- fcc nickel: revPBE elastic tensor component C12 145.3 GPa, elastic tensor component C44 121.3 GPa, maximum spin magnetic moment on a single atom 0.620 μ_B, ν_VRH 0.291, longitudinal wave velocity of the polycrystalline aggregate 5.852 km/s, transverse acoustic velocity v_T in polycrystalline form 3.178 km/s [measured: C12 147.3 GPa (fcc), C44 122 GPa (single crystal, 298 K, zero magnetic field), ordered moment 0.6 μB (fcc, for Ni, 0 K, neutron diffraction), Poisson's ratio 0.31 (293 K), longitudinal speed of sound 5700 m/s (293 K), transverse speed of sound 3078 m/s (293 K, unmagnetized, hard)]